DFT results

DFT (r2SCAN) run on V₂Mn₃ (C2/m) finished: volume per atom = 13.7 Å³ per atom
r2SCAN+rVV10 run on Mg₃WP₄ (P6̄m2) finished: net spin moment = 0.00 μB/atom
r2SCAN+rVV10 run on Mn2Sc2S5 (C2/m) finished: volume per atom = 19.5 Å³ per atom
DFT (r2SCAN) run on (101)-oriented SmCoSi₂ surface (Cmcm), nonmagnetic calculation finished: surface energy per unit area = 1.62 J m⁻²